First-principles data

Q: What does DFT-PBEsol give for Br₃ClH₃I₂LiNa₂ (space group P1)?
A: The mean distance from Na to its 4 nearest neighbours is 2.885 Å.